Calculated properties

Calculations on W2InSi3 (P4mm) with GGA-PBEsol yield a ρλ perpendicular to the c-axis of 14.72 10⁻¹⁶ Ω m², a ρ × λ parallel to the c axis of 271.3 10⁻¹⁶ Ω m², a Poisson's ratio (Voigt–Reuss–Hill average) of 0.220, a v_L (polycrystal) of 5.767 km s⁻¹, a shear sound speed (polycrystalline) of 3.454 km s⁻¹ and a Θ_D (elastic) of 462.1 K.
Calculations on TaMoIr2 (Pmmm) with MS2 (remark: doubtful: it includes the strain energy of another functional's geometry) yield a formation enthalpy of -0.45 eV atom⁻¹.
Calculations on Cd3S2Se (Immm) with r²SCAN yield a formation enthalpy of -0.68 eV atom⁻¹.
Calculations on lutetium digermanate (C2/m) with r²SCAN yield a crystal density of 6.756 g/cm3, a mean NN distance of 1.828 Å, a unit-cell edge length a of 6.861 Å, a lattice parameter b of 8.991 Å, a c-axis lattice parameter of 4.953 Å and a β (conventional cell) of 102.4 deg.
With OFR2, we obtain for Li2TlAsS4 (I-42m) (remark: doubtful) a hole effective mass (harmonic mean over directions) of 0.768 mₑ.
Calculations on LuRu3B2 (P6/mmm) with GAM yield a near-Fermi-level density of states (DOS, window half-width ≈ 0.2 eV) of 0.651 states/eV per atom.
With r²SCAN, we obtain for Tl3BiSe4 (I4/mmm) a formation enthalpy of -0.37 eV atom⁻¹.
Calculations on YAgPb2S4 (P2/m) with WC yield a theoretical direct gap E_g,dir of 1.224 eV.
With r²SCAN, we obtain for zinc aluminate spinel (Fd-3m) a formation enthalpy of -2.90 eV atom⁻¹. Measurements on it find a formation enthalpy of -2067 kJ/mol (cubic).
With r²SCAN, we obtain for InAu2Sb (R-3m) (+1.6% uniaxial strain along [1-100]) an average Poisson strain of -0.738 %.
Calculations on KRbMg3GeP4 (P2) (-1.2% uniaxial strain along [001]) with GGA-PBEsol yield a theoretical band gap E_g of 0.79 eV.
With r²SCAN, we obtain for NiCoSi2 (P2_1) a theoretical band gap E_g of 0.00 eV.